DFT results

crystal; space group; case; theory; result
Pd2Au; Immm, orthorhombic; neutral Au-site vacancy, 27-atom host supercell, Au-rich regime; PET-MAD-S 1.6 (machine-learned potential); defect formation energy 1.60 eV
RhGe; -; (001)-oriented slab, t ≈ 10 Å, outermost Ge atoms replaced with As; WC; density of states within about 0.2 eV of the Fermi level 0.535 states/eV per atom
La4Sc3InO12; P-1, triclinic; -; DFT (PBEsol); energy of mixing from LaInO3 and LaScO3 in the Pnma structure 0.815 meV/atom
In2GaP2As; Imm2; (010) surface, 12.3 Å film; DFT-LDA; ionization energy 5.15 eV